| Crystal | System | Theory | Remark | Shortest bond length Co-Co [Å] | Longest bond length Co-Co [Å] | Bond length Co-O (to the adsorbate) [Å] |
|---|---|---|---|---|---|---|
| bare (0001)-oriented cobalt surface | surface Co atom (bonded to 9 Co, and to O of the adsorbate; 0.1 Å above the adsorbate-free surface's top heavy atom; one of 9 alike) beside reacted O3 (split into 3 × O (on Co)), coverage 1.19 per nm² | r²SCAN+rVV10 | other products may be lower | 2.39 | 2.55 | 1.85 |